Simulation summary

Calculations on trigonal SnSSe (space group P3̄m1) with PBE+D3(BJ) yield a volume of 24.0 Å³/atom.

With MACE-MPA-0 (machine-learned potential), we obtain for rhombohedral Ti₂NbTa₂C₅ (space group R3m) (uniaxial ε_[0001] = -3%, ε_⊥ = 0) an energy relative to the unstrained cell of 17.93 meV/atom and a uniaxial stress, positive in tension of -18.07 GPa.